First-principles data

amorphous Al₂O₃ surface with an OH density of 7.2 nm⁻², inhibitor layer of bis(dimethylamino)dimethylsilane (bound by SiMe2(NMe2)2 + H* → SiC4H12N* + C2H7N), 1.11 nm² supercell, coverage of 0.9 molecules/nm² / r²SCAN+rVV10 (remark: one patch of a glass that a learned potential made; the slab has a lower form) / average Si-O bond length to the surface 1.61 Å / mean Bader (QTAIM) charge of a molecule's largest adsorbed fragment 0.87 e / supercell dipole moment change from the uninhibited surface, positive when the positive end points to the vacuum 0.05 e Å
Cu₂O(100) surface bearing 5.6 bridging OH groups per nm², representing the native oxide of copper, inhibitor layer of bis(dimethylamino)dimethylsilane (bound by SiMe2(NMe2)2 + H* → SiC4H12N* + C2H7N), 1.43 nm² supercell, coverage of 0.7 molecules/nm² / r²SCAN+rVV10 / average Si-O bond length to the surface 1.64 Å / mean Bader (QTAIM) charge of a molecule's largest adsorbed fragment 0.84 e / supercell dipole moment change from the uninhibited surface, positive when the positive end points to the vacuum 0.19 e Å
methyl-functionalized amorphous SiO₂ (model of SiOCH) with 2.8 Si-CH₃/nm² and 1.4 OH/nm², full inhibitor layer of (dimethylamino)dimethyl(octyl)silane (bound by SiMe2(nOct)(NMe2) + H* → SiC10H23* + C2H7N), 1.45 nm² supercell, coverage of 0.7 molecules/nm² / r²SCAN+rVV10 (remark: one more molecule would fit; one patch of a glass that a learned potential made; the slab may have a lower form) / average Si-O bond length to the surface 1.66 Å / mean Bader (QTAIM) charge of a molecule's largest adsorbed fragment 0.87 e / supercell dipole moment change from the uninhibited surface, positive when the positive end points to the vacuum 0.14 e Å
amorphous HfO₂ surface with an OH density of 6.7 nm⁻², full inhibitor layer of butyl(dimethylamino)dimethylsilane (bound by SiMe2(nBu)(NMe2) + H* → SiC6H15* + C2H7N), 1.19 nm² supercell, coverage of 2.5 molecules/nm² / r²SCAN+rVV10 (remark: one patch of a glass that a learned potential made) / average Si-O bond length to the surface 1.64 Å / mean Bader (QTAIM) charge of a molecule's largest adsorbed fragment 0.83 e / supercell dipole moment change from the uninhibited surface, positive when the positive end points to the vacuum 0.01 e Å
amorphous Ta₂O₅ surface with an OH density of 4.7 nm⁻², full inhibitor layer of bis(dimethylamino)dimethylsilane (bound by SiMe2(NMe2)2 + H* → SiC4H12N* + C2H7N), 1.27 nm² supercell, coverage of 3.1 molecules/nm² / r²SCAN+rVV10 (remark: one patch of a glass that a learned potential made; the slab has a lower form) / average Si-O bond length to the surface 1.65 Å / mean Bader (QTAIM) charge of a molecule's largest adsorbed fragment 0.87 e / supercell dipole moment change from the uninhibited surface, positive when the positive end points to the vacuum 0.32 e Å